Task: estimate the r²SCAN on HSE06 geometries result for B on C's site next to Mg on C's site in C (space group Fd-3m) (charge 0, spin 1/2, about Cs symmetry, nucleus: B with 3 C at 1.52 Å and 1 Mg at 1.88 Å, part of the defect, 3.24 Å from the atom with the most spin) (remark: in a test radical the isotropic part was over 25% off the all-electron value).
Answer: isotropic ¹¹B hyperfine coupling constant -5.15 MHz and ¹¹B anisotropic hyperfine constant b (A∥ = a + 2b) 0.57 MHz

Q: What does DD-PBE0 on HSE06 geometries give for a C–vacancy defect pair (CB–VB) in h-boron nitride (at the measured lattice, charge 0, spin 1, about Cs symmetry, nucleus: B with 3 N at 1.39 to 1.47 Å, 3.95 Å from the atom with the most spin) (remark: not fully relaxed)?
A: The isotropic ¹¹B hyperfine coupling constant is -6.55 MHz, the ¹¹B anisotropic hyperfine constant b (A∥ = a + 2b) is 3.35 MHz, the ¹¹B quadrupolar coupling constant C_Q is 3.40 MHz and the spin-up minus spin-down electron count in the atom's Voronoi cell is -0.002 electrons.

Q: What does r²SCAN on HSE06 geometries give for a B–Li defect pair (BMg–LiMg) in rock-salt magnesium monoxide (charge +1, spin 1/2, about Cs symmetry, nucleus: B with 3 O at 1.39 to 1.42 Å, 2 Mg at 2.41 Å and 1 Li at 2.44 Å, part of the defect, 2.79 Å from the atom with the most spin) (remark: HSE06, which gave the structure, may spread the hole too far; in a test radical the isotropic part was over 25% off the all-electron value)?
A: The isotropic ¹¹B hyperfine coupling constant is -0.32 MHz and the ¹¹B anisotropic hyperfine constant b (A∥ = a + 2b) is 0.62 MHz.

Task: estimate the r²SCAN on HSE06 geometries result for B on C's site next to a vacancy of C in 3C-SiC (space group F-43m) (3C polytype, charge 0, spin 1/2, about Cs symmetry, nucleus: B with 4 Si at 1.92 to 1.97 Å, part of the defect, 4.62 Å from the atom with the most spin) (remark: in a test radical the isotropic part was over 25% off the all-electron value).
Answer: isotropic ¹¹B hyperfine coupling constant -1.85 MHz and ¹¹B anisotropic hyperfine constant b (A∥ = a + 2b) 0.77 MHz

Q: What does PBEsol on HSE06 geometries give for a B–Hf defect pair (BSi–HfSi) in beta-trisilicon tetranitride (charge 0, spin 1/2, about Cs symmetry, nucleus: B with 4 N at 1.56 to 1.69 Å, part of the defect, 1.59 Å from the atom with the most spin)?
A: The isotropic ¹¹B hyperfine coupling constant is -11.8 MHz, the ¹¹B anisotropic hyperfine constant b (A∥ = a + 2b) is 1.38 MHz, the ¹¹B quadrupolar coupling constant C_Q is -0.66 MHz and the spin-up minus spin-down electron count in the atom's Voronoi cell is -0.006 electrons.

Task: estimate the PBEsol on HSE06 geometries result for B on Ga's site next to Mn on Ga's site in wurtzite GaN (space group P63mc) (charge -1, spin 5/2, about C1 symmetry, nucleus: B with 4 N at 1.58 to 1.70 Å, part of the defect, 3.13 Å from the atom with the most spin).
Answer: isotropic ¹¹B hyperfine coupling constant 2.40 MHz, ¹¹B anisotropic hyperfine constant b (A∥ = a + 2b) 0.79 MHz, ¹¹B quadrupolar coupling constant C_Q -0.65 MHz and spin-up minus spin-down electron count in the atom's Voronoi cell 0.013 electrons

Task: estimate the r²SCAN on HSE06 geometries result for B on Ge's site next to S on Ge's site in diamond-cubic Ge (space group Fd-3m) (at the measured lattice, charge 0, spin 1/2, about Cs symmetry, nucleus: B with 1 S at 2.01 Å and 3 Ge at 2.13 to 2.18 Å, part of the defect, 4.16 Å from the atom with the most spin) (remark: in a test radical the isotropic part was over 25% off the all-electron value).
Answer: isotropic ¹¹B hyperfine coupling constant -0.23 MHz and ¹¹B anisotropic hyperfine constant b (A∥ = a + 2b) 1.12 MHz

Task: estimate the DD-PBE0 on HSE06 geometries result for B on Si's site next to S on O's site in alpha-quartz SiO2 (space group P3221) (charge 0, spin 1/2, about C1 symmetry, nucleus: B with 3 O at 1.37 Å, part of the defect, 2.52 Å from the atom with the most spin).
Answer: isotropic ¹¹B hyperfine coupling constant -0.78 MHz, ¹¹B anisotropic hyperfine constant b (A∥ = a + 2b) 0.84 MHz, ¹¹B quadrupolar coupling constant C_Q 3.43 MHz and spin-up minus spin-down electron count in the atom's Voronoi cell -0.003 electrons